{"compound": "tiemannite (mercury(II) selenide)", "system": "(1 1 0) surface, 8.7 Å thick film", "method": "DFT (LDA)", "calculated band gap [eV]": 0.54, "experiment": "bulk HgSe (F-43m): band gap = 0.0 eV (zero-gap material)"}
{"compound": "Co2Cu(0 0 1) slab", "space_group": "#10", "system": "12.1 Å thick film", "method": "DFT-PBEsol", "calculated band gap [eV]": 0.00}